* gaseous Al(acac)2, name: bis(acetylacetonato)aluminium: G0W0@ωB97X-D3(BJ)//ωB97X-D3(BJ) (remark: not checked against measurements) IE of occupied level 19, numbered from the top with degenerate levels merged 13.7 eV, IE of occupied level 20, numbered from the top with degenerate levels merged 14.0 eV, IE of occupied level 21, numbered from the top with degenerate levels merged 14.1 eV, IE of occupied level 22, numbered from the top with degenerate levels merged 14.4 eV, IE of occupied level 23, numbered from the top with degenerate levels merged 15.1 eV, IE of occupied level 24, numbered from the top with degenerate levels merged 15.1 eV
* gaseous RuClBr2, name: dibromochlororuthenium: G0W0@ωB97X-D3(BJ)//ωB97X-D3(BJ) (remark: not checked against measurements) IE of occupied level 19, numbered from the top with degenerate levels merged 14.4 eV, IE of occupied level 20, numbered from the top with degenerate levels merged 14.6 eV, IE of occupied level 21, numbered from the top with degenerate levels merged 24.3 eV, IE of occupied level 22, numbered from the top with degenerate levels merged 24.6 eV, IE of occupied level 23, numbered from the top with degenerate levels merged 25.0 eV
* gaseous Ni(MeCp)F, name: fluoro(methylcyclopentadienyl)nickel: G0W0@ωB97X-D3(BJ)//ωB97X-D3(BJ) (remark: not checked against measurements) IE of occupied level 19, numbered from the top with degenerate levels merged 14.2 eV, IE of occupied level 20, numbered from the top with degenerate levels merged 14.3 eV, IE of occupied level 21, numbered from the top with degenerate levels merged 14.4 eV, IE of occupied level 22, numbered from the top with degenerate levels merged 15.1 eV, IE of occupied level 23, numbered from the top with degenerate levels merged 15.2 eV, IE of occupied level 24, numbered from the top with degenerate levels merged 17.4 eV
* gaseous Mo(PhEt)2, name: bis(ethylbenzene)molybdenum: G0W0@ωB97X-D3(BJ)//ωB97X-D3(BJ) (remark: not checked against measurements) IE of occupied level 19, numbered from the top with degenerate levels merged 19.4 eV, IE of occupied level 20, numbered from the top with degenerate levels merged 20.5 eV, IE of occupied level 21, numbered from the top with degenerate levels merged 23.0 eV, IE of occupied level 22, numbered from the top with degenerate levels merged 23.4 eV, IE of occupied level 23, numbered from the top with degenerate levels merged 24.5 eV, IE of occupied level 24, numbered from the top with degenerate levels merged 26.1 eV